Computed values

Q: What does r2SCAN give for Pd6Sn2Sb (P-62m)?
A: The volume per atom is 17.2 Å³/atom.